First-principles data

1. CaLa₂Pd (Pnma): r2SCAN+rVV10+SOC (remark: doubtful: it includes the strain energy of another functional's geometry) formation energy from the elements -0.39 eV/atom